Calculated properties

* triclinic Ag3As2 (silver arsenide) [#2]: r²SCAN+rVV10 density 8.30 g cm⁻³, signed distance to the hull of all other phases (positive above) 27 meV per atom, E_coh per atom 3.10 eV/atom, electronic density of states at the Fermi level N(E_F) 0.22 per eV per atom
* monoclinic KFeO2 (potassium iron oxide) [#9]: r²SCAN+U density 3.34 g cm⁻³, signed distance to the hull of all other phases (positive above) -53 meV per atom
* Y3CuAs2O2 [P21/m]: r²SCAN+rVV10 density 5.93 g cm⁻³, signed distance to the hull of all other phases (positive above) 51 meV per atom, E_coh per atom 5.98 eV/atom, electronic density of states at the Fermi level N(E_F) 0.05 per eV per atom
* monoclinic Hf2Mo3O10 (hafnium molybdenum oxide) [#14], nonmagnetic calculation: r2SCAN density 7.93 g cm⁻³, E_coh per atom 6.63 eV/atom, electronic density of states at the Fermi level N(E_F) 0.101 per eV per atom
* monoclinic Y-Mg-Sn compound Y3MgSn2 [#11]: r2SCAN density 5.34 g cm⁻³, signed distance to the hull of all other phases (positive above) 73 meV per atom, E_coh per atom 4.11 eV/atom, electronic density of states at the Fermi level N(E_F) 0.57 per eV per atom
* Ga3Al10O17 [R-3m]: r2SCAN density 3.97 g cm⁻³, signed distance to the hull of all other phases (positive above) 117 meV per atom, E_coh per atom 5.96 eV/atom, electronic density of states at the Fermi level N(E_F) 0.03 per eV per atom
* monoclinic SnN2O6 [#4]: r²SCAN+rVV10 density 3.67 g cm⁻³, signed distance to the hull of all other phases (positive above) 45 meV per atom, E_coh per atom 4.11 eV/atom
* V5O12 [I-4]: r2SCAN density 3.84 g cm⁻³, signed distance to the hull of all other phases (positive above) 41 meV per atom, E_coh per atom 5.85 eV/atom, electronic density of states at the Fermi level N(E_F) 0.20 per eV per atom
* In2TeS5 [P-1]: r²SCAN+rVV10 density 4.43 g cm⁻³, signed distance to the hull of all other phases (positive above) 28 meV per atom, E_coh per atom 3.35 eV/atom
* monoclinic Ag2Hg2GeO5 [#5]: r²SCAN+rVV10 density 8.48 g cm⁻³, signed distance to the hull of all other phases (positive above) 31 meV per atom, E_coh per atom 3.39 eV/atom
* monoclinic Sr2B (strontium boride) [#12]: r2SCAN density 2.71 g cm⁻³, E_coh per atom 3.38 eV/atom, electronic density of states at the Fermi level N(E_F) 0.46 per eV per atom
* orthorhombic NaLaV2O5F [#51]: r2SCAN density 5.27 g cm⁻³, signed distance to the hull of all other phases (positive above) 51 meV per atom, E_coh per atom 5.95 eV/atom, electronic density of states at the Fermi level N(E_F) 0.38 per eV per atom
* hexagonal Nb-Mn-Rh compound NbMn2Rh3 [#187]: r2SCAN density 9.70 g cm⁻³, signed distance to the hull of all other phases (positive above) 166 meV per atom, E_coh per atom 5.17 eV/atom, electronic density of states at the Fermi level N(E_F) 0.66 per eV per atom
* cubic Er-Mg-Co compound Er4MgCo [#216]: r2SCAN density 8.38 g cm⁻³, electronic density of states at the Fermi level N(E_F) 0.96 per eV per atom
* LaFe4Al8 [P1]: r2SCAN density 4.80 g cm⁻³, signed distance to the hull of all other phases (positive above) 29 meV per atom
* orthorhombic SrMn3HfN5 (strontium manganese hafnium nitride) [#63]: HSE06 density 6.66 g cm⁻³